Simulation summary

FeCo5Al4 in R-3m, (10-17) surface; r2SCAN; WF: 4.54 eV
cubic Bi2Pt3S2 in I213; r2SCAN; elastic shear modulus: 13 GPa; Young's modulus E: 36 GPa
cubic Ru2TiSc in Fm-3m; r2SCAN; bulk modulus K: 191 GPa
NiSnF4 in P-1; Boltzmann equation in r²SCAN+U (remark: without scattering by spins); r2SCAN+U Boltzmann-transport phonon thermal conductivity anisotropy factor (highest/lowest direction) at T = 300 K: 1.34; lowest directional κL at 300 K (r2SCAN+U, phonon BTE): 1.18 W/mK; average lattice thermal conductivity at 300 K from the Boltzmann transport equation with r2SCAN+U: 1.41 W/mK; average κ_lat (r2SCAN+U, 300 K, grain size 20 nm): 1.14 W/mK
cubic PtPdNb6 in Pm-3; r2SCAN; atomic volume: 17.3 A^3/atom
tetragonal Zn2Zr4O in P4/mmm; isotropic Eliashberg theory in r²SCAN; superconducting critical temperature Tc from the isotropic Eliashberg equations: 0.5 K
orthorhombic Au3Pd4 in Immm, gap: HSE06, wavelength: 365, period: 100, width: 30, height: 150; Meep, on PBEsol; WGP ER (λ = 365 nm): 22.7 dB; wire-grid polarizer transmittance at 365 nm: 66 %
monoclinic ordered MgGe0.5Si0.5N2 in Pc; r²SCAN+rVV10; atomic volume: 11.1 A^3/atom
MgZnGa2 in P4/mmm; linear response in r²SCAN; r2SCAN electron-phonon coupling strength: 0.72
monoclinic SnSbTe3 in P21/m; r²SCAN+rVV10; calculated density: 6.40 g cm⁻³; energy above the lowest-energy combination of other phases: 8 meV/atom; atomisation energy per atom: 2.93 eV atom⁻¹; N(EF): 0.47 per eV per atom
(101)-oriented tetragonal TlZn2Sb2 surface in I4cm; r2SCAN; surface energy σ: 0.39 J/m^2
orthorhombic Nb3InO9 in Pmc21; r2SCAN; calculated density: 5.36 g cm⁻³; energy above the lowest-energy combination of other phases: 69 meV/atom; atomisation energy per atom: 6.28 eV atom⁻¹
hexagonal Zr3InN2 in P63/mmc; r2SCAN; atomic volume: 15.6 A^3/atom
orthorhombic PdS2 in Pbca; TASK; calculated difference between the minimum direct gap and the fundamental gap with the TASK functional: 0.97 eV
(11-20)-oriented hexagonal Ga2Ce surface in P6/mmm; r2SCAN; surface energy σ: 1.29 J/m^2
α′-CoFe; Meep, on r²SCAN; WGP ER (λ = 365 nm): 39.2 dB; wire-grid polarizer transmittance at 365 nm: 66 %